{"formula": "RuNi2AgAl4", "sg": "P4/mmm", "xc": "LDA", "lattice constant a [Å]": 4.138, "lattice constant c [Å]": 5.954}
{"formula": "hexagonal MoTaS4", "sg": "P-6m2", "case": "As_S (next to 3 Ta), dopant: As, 6.25%", "xc": "PBE+D3(BJ)", "lattice constant a [Å]": 3.219, "lattice constant c [Å]": 12.10, "mean distance from the doped site to its 3 nearest neighbours [Å]": 2.639, "change in volume per atom [%]": 0.361}